First-principles data

ZrO2:(Sc,Ta) in the polar Pca2₁ phase, on 6.25% and 6.25% of cation sites respectively, fully relaxed, one Zr28Sc2Ta2O64 SQS, uniform switching through the tetragonal P4_2/nmc structure
functional: r2SCAN+rVV10
remark: not checked against measurements
ferroelectric switching energy barrier: 45.7 meV per formula unit
ΔE between final and initial polarization states, E_final − E_initial, with dopants kept on their original sites: -0.9 meV per formula unit
spontaneous polarization P_s (half the switched charge along c): 53.9 μC/cm2

polar orthorhombic (Pca21) Hf0.5Zr0.5O2 with Ca on 3.12% of the cation sites and compensating vacancies on 1.56% of the O sites, (111) film at -3% biaxial strain, one quasi-random Zr16Hf15CaO63 cell, uniform polarization reversal with oxygen crossing the cation planes, through Pbcm
functional: DFT-LDA
remark: not checked against measurements
ferroelectric switching energy barrier: 121.8 meV per formula unit
ΔE between final and initial polarization states, E_final − E_initial, with dopants kept on their original sites: 2.1 meV per formula unit
spontaneous polarization P_s (half the switched charge along c): 64.9 μC/cm2

Cr-substituted polar orthorhombic ZrO2 with Cr on 6.25% of cation sites and 1.56% of the O sites vacant to compensate it, zero stress, single Zr30Cr2O63 SQS, homogeneous polarization switching via Pbcm, O ions crossing the cation planes
functional: DFT (PBEsol)
remark: not checked against measurements
ferroelectric switching energy barrier: 164.8 meV per formula unit
ΔE between final and initial polarization states, E_final − E_initial, with dopants kept on their original sites: 29.5 meV per formula unit
spontaneous polarization P_s (half the switched charge along c): 73.1 μC/cm2

wurtzite Al0.67Sc0.33N with La on 2.08% of the cation sites, stress-free, one quasi-random Al31Sc16LaN48 cell, lowest unconstrained path found for polarization reversal in 48 formula units
functional: r2SCAN+rVV10
remark: not checked against measurements
ferroelectric switching energy barrier: 72.7 meV per formula unit

La-doped wurtzite AlN (16.7% of cations replaced), dopants in full columns along [0001], zero stress, Al40La8N48 supercell, lowest-energy unconstrained polarization switching path found for 48 formula units
functional: DFT (PBEsol)
remark: not checked against measurements
ferroelectric switching energy barrier: 81.8 meV per formula unit

wurtzite GaN with Er on 8.33% of the cation sites, stress-free, one quasi-random Ga44Er4N48 cell, lowest unconstrained path found for polarization reversal in 48 formula units
functional: r2SCAN meta-GGA
remark: not checked against measurements
ferroelectric switching energy barrier: 97.8 meV per formula unit

w-AlN:B with B at 8.33% of cation sites, zero external stress, single Al44B4N48 SQS cell, concerted ferroelectric switching via layered hexagonal geometry
functional: r2SCAN+rVV10
remark: not checked against measurements
ferroelectric switching energy barrier: 271.2 meV per formula unit
ΔE between final and initial polarization states, E_final − E_initial, with dopants kept on their original sites: 0.0 meV per formula unit

polar orthorhombic (Pca21) Hf0.5Zr0.5O2 with Mg on 3.12% of the cation sites and compensating vacancies on 1.56% of the O sites, (111) film at +1% biaxial strain, one quasi-random Zr16Hf15MgO63 cell, lowest unconstrained path found for polarization reversal in 32 formula units
functional: DFT-LDA
remark: not checked against measurements; the saddle is unconfirmed
ferroelectric switching energy barrier: 30.0 meV per formula unit

HfO2 (Pca2₁), (001) film at +3% in-plane biaxial strain, single-domain switching, cross-plane oxygen motion through Pbcm
functional: RPA@r2SCAN on r2SCAN+rVV10 geometries
remark: not checked against measurements
ferroelectric switching energy barrier: 172.9 meV per formula unit

Fe-substituted polar orthorhombic HfO2 with Fe on 12.5% of cation sites and 3.12% of the O sites vacant to compensate it, fully relaxed, one Hf28Fe4O62 SQS, uniform switching through the tetragonal P4_2/nmc structure
functional: DFT-LDA
remark: not checked against measurements
ferroelectric switching energy barrier: 81.9 meV per formula unit
ΔE between final and initial polarization states, E_final − E_initial, with dopants kept on their original sites: 64.0 meV per formula unit
spontaneous polarization P_s (half the switched charge along c): 46.8 μC/cm2

La-doped wurtzite AlN (8.33% of cations replaced), dopants in full columns along [0001], no applied stress, Al44La4N48 supercell, polarization reversed uniformly by way of the layered hexagonal phase
functional: DFT (PBEsol)
remark: not checked against measurements
ferroelectric switching energy barrier: 260.1 meV per formula unit
ΔE between final and initial polarization states, E_final − E_initial, with dopants kept on their original sites: 0.0 meV per formula unit
spontaneous polarization P_s (half the switched charge along c): 128.9 μC/cm2

wurtzite AlN with B on 8.33% of the cation sites, (0001) film at +1% biaxial strain, one quasi-random Al44B4N48 cell, uniform polarization reversal through the layered hexagonal structure
functional: HSE06 on r2SCAN+rVV10 geometries
remark: not checked against measurements
ferroelectric switching energy barrier: 338.1 meV per formula unit

Sc-substituted polar orthorhombic ZrO2 with Sc on 6.25% of cation sites and 1.56% of the O sites vacant to compensate it, ε = 0% (biaxial), (111) film, Zr30Sc2O63 SQS supercell, uniform P reversal along the tetragonal-mediated path
functional: HSE06 on r2SCAN+rVV10 geometries
remark: not checked against measurements
ferroelectric switching energy barrier: 30.9 meV per formula unit

w-Al0.67Sc0.33N:(Mg,O) with Mg substituting 4.17% of cations and O substituting 4.17% of anions, stress-free, one Al30Sc16Mg2N46O2 SQS, most favourable unconstrained ferroelectric reversal path identified in a cell of 48 f.u.
functional: r2SCAN meta-GGA
remark: not checked against measurements
ferroelectric switching energy barrier: 69.1 meV per formula unit

w-Al0.67Sc0.33N:Ga with Ga at 8.33% of cation sites, +1% biaxially strained (0001) film, disorder represented by a single Al28Sc16Ga4N48 SQS, concerted polarization flip through the flat-layered hexagonal structure
functional: DFT (PBEsol)
remark: not checked against measurements
ferroelectric switching energy barrier: 147.0 meV per formula unit
ΔE between final and initial polarization states, E_final − E_initial, with dopants kept on their original sites: 2.4 meV per formula unit

w-GaN:Sc with Sc at 16.7% of cation sites, (0001) film, equibiaxial strain -1%, one SQS realization (Ga40Sc8N48), lowest unconstrained path found for polarization switching in 48 f.u.
functional: r2SCAN meta-GGA
remark: not checked against measurements
ferroelectric switching energy barrier: 103.6 meV per formula unit

w-ZnO:Mg with Mg at 16.7% of cation sites, +3% biaxially strained (0001) film, disorder represented by a single Zn40Mg8O48 SQS, concerted polarization flip through the flat-layered hexagonal structure
functional: DFT-LDA
remark: not checked against measurements
ferroelectric switching energy barrier: 94.7 meV per formula unit
ΔE between final and initial polarization states, E_final − E_initial, with dopants kept on their original sites: -0.1 meV per formula unit

Y-substituted polar orthorhombic ZrO2 with Y on 6.25% of cation sites and 1.56% of the O sites vacant to compensate it, uniform switching with polar-spacer interchange, (111) film, ε_biax = +2%, one quasirandom Zr30Y2O63 cell
functional: r2SCAN meta-GGA
remark: not checked against measurements
ferroelectric switching energy barrier: 14.0 meV per formula unit
ΔE between final and initial polarization states, E_final − E_initial, with dopants kept on their original sites: 8.2 meV per formula unit
spontaneous polarization P_s (half the switched charge along c): 37.9 μC/cm2

Gd-substituted polar orthorhombic ZrO2 with Gd on 6.25% of cation sites and 1.56% of the O sites vacant to compensate it, uniform switching with polar-spacer interchange, (111) film, ε_biax = +2%, one quasirandom Zr30Gd2O63 cell
functional: r2SCAN+rVV10
remark: not checked against measurements
ferroelectric switching energy barrier: 8.9 meV per formula unit
ΔE between final and initial polarization states, E_final − E_initial, with dopants kept on their original sites: -4.2 meV per formula unit
spontaneous polarization P_s (half the switched charge along c): 41.3 μC/cm2
spontaneous polarization in the film thickness direction: 23.4 μC/cm2

w-GaN:Lu with Lu at 33.3% of cation sites, stress-free, one Ga32Lu16N48 SQS, most favourable unconstrained ferroelectric reversal path identified in a cell of 48 f.u.
functional: DFT (PBEsol)
remark: not checked against measurements
ferroelectric switching energy barrier: 68.1 meV per formula unit

wurtzite GaN with O on 6.25% of the anion sites and compensating vacancies on 2.08% of the cation sites, stress-free, Ga47N45O3 cell, lowest unconstrained path found for polarization reversal in 48 formula units
functional: r2SCAN+rVV10
remark: not checked against measurements
ferroelectric switching energy barrier: 112.3 meV per formula unit

wurtzite Al0.83Sc0.17N with Gd on 16.7% of the cation sites, stress-free, one quasi-random Al32Sc8Gd8N48 cell, lowest unconstrained path found for polarization reversal in 48 formula units
functional: DFT (PBEsol)
remark: not checked against measurements
ferroelectric switching energy barrier: 42.2 meV per formula unit

w-Al0.67Sc0.33N:La with La at 16.7% of cation sites, (0001) film, equibiaxial strain +2%, one SQS realization (Al24Sc16La8N48), lowest unconstrained path found for polarization switching in 48 f.u.
functional: DFT-LDA
remark: not checked against measurements
ferroelectric switching energy barrier: 25.5 meV per formula unit

w-AlN:Cr with Cr at 50% of cation sites, zero external stress, single Al24Cr24N48 SQS cell, concerted ferroelectric switching via layered hexagonal geometry
functional: r2SCAN+rVV10
remark: not checked against measurements; an electronic state is unsure; a structure has almost no gap, so the k-mesh may be too coarse; the path passes a structure below both polar states
ferroelectric switching energy barrier: 5.1 meV per formula unit

Hf0.5Zr0.5O2:(Gd,Ta) in the polar Pca2₁ phase, on 3.12% and 3.12% of cation sites respectively, fully relaxed, one Hf15Zr15GdTaO64 SQS, uniform switching through the tetragonal P4_2/nmc structure
functional: r2SCAN meta-GGA
remark: not checked against measurements
ferroelectric switching energy barrier: 56.0 meV per formula unit
ΔE between final and initial polarization states, E_final − E_initial, with dopants kept on their original sites: -1.6 meV per formula unit
spontaneous polarization P_s (half the switched charge along c): 51.4 μC/cm2

ZrO2 (Pca2₁), coherent (nucleation-free) switching with polar-spacer role reversal, (111) film, +3% biaxial strain
functional: DFT (PBEsol)
remark: not checked against measurements; another path to the same state is lower
ferroelectric switching energy barrier: 63.2 meV per formula unit

polar orthorhombic (Pca21) ZrO2 with Ge on 6.25% of the cation sites, (001) film at 0% biaxial strain, one quasi-random Zr30Ge2O64 cell, uniform polarization reversal with the polar and spacer layers swapping roles
functional: DFT (PBEsol)
remark: not checked against measurements
ferroelectric switching energy barrier: 17.6 meV per formula unit
ΔE between final and initial polarization states, E_final − E_initial, with dopants kept on their original sites: 0.0 meV per formula unit
spontaneous polarization P_s (half the switched charge along c): 44.5 μC/cm2

Fe-substituted polar orthorhombic Hf0.5Zr0.5O2 with Fe on 18.8% of cation sites and 4.69% of the O sites vacant to compensate it, zero stress, single Hf13Zr13Fe6O61 SQS, homogeneous polarization switching via Pbcm, O ions crossing the cation planes
functional: DFT-LDA
remark: not checked against measurements; an electronic state is unsure
ferroelectric switching energy barrier: 122.3 meV per formula unit
ΔE between final and initial polarization states, E_final − E_initial, with dopants kept on their original sites: 36.1 meV per formula unit

Y-substituted polar orthorhombic Hf0.5Zr0.5O2 with Y on 6.25% of cation sites and 1.56% of the O sites vacant to compensate it, ε = +1% (biaxial), (001) film, Hf15Zr15Y2O63 SQS supercell, uniform P reversal along the tetragonal-mediated path
functional: HSE06 on r2SCAN+rVV10 geometries
remark: not checked against measurements; the tetragonal structure is no minimum here, so the path may pass by others
ferroelectric switching energy barrier: 49.7 meV per formula unit

wurtzite AlN with Mg on 16.7% of the cation sites and Ta on 8.33% of the cation sites, (0001) film at +2% biaxial strain, one quasi-random Al36Mg8Ta4N48 cell, lowest unconstrained path found for polarization reversal in 48 formula units
functional: DFT (PBEsol)
remark: not checked against measurements
ferroelectric switching energy barrier: 69.3 meV per formula unit

B-substituted polar orthorhombic Hf0.5Zr0.5O2 with B on 12.5% of cation sites and 3.12% of the O sites vacant to compensate it, fully relaxed, one Hf14Zr14B4O62 SQS, uniform switching through the tetragonal P4_2/nmc structure
functional: r2SCAN+rVV10
remark: not checked against measurements; the tetragonal structure is no minimum here, so the path may pass by others
ferroelectric switching energy barrier: 101.2 meV per formula unit
ΔE between final and initial polarization states, E_final − E_initial, with dopants kept on their original sites: 12.5 meV per formula unit
spontaneous polarization P_s (half the switched charge along c): 41.1 μC/cm2

Mn-substituted polar orthorhombic Hf0.5Zr0.5O2 with Mn on 3.12% of cation sites and 1.56% of the O sites vacant to compensate it, zero stress, single Zr16Hf15MnO63 SQS, homogeneous polarization switching via Pbcm, O ions crossing the cation planes
functional: HSE06 on r2SCAN+rVV10 geometries
remark: not checked against measurements
ferroelectric switching energy barrier: 174.3 meV per formula unit